Simulation summary

PBEsol on HSE06 geometries gives a Sn atom occupying a Si lattice site (Sn_Si) in beta-silicon nitride (charge -1, spin 1/2, about Cs symmetry, nucleus: Si with 4 N at 1.69 to 1.77 Å, 3.0 Å from the atom with the most spin, mean of 2 alike) (remark: this charge is never the stable one; the isotropic part lacks core polarization) an isotropic hyperfine constant a(²⁹Si) of -3.59 MHz and an anisotropic ²⁹Si hyperfine constant b (A∥ = a + 2b) of -1.09 MHz.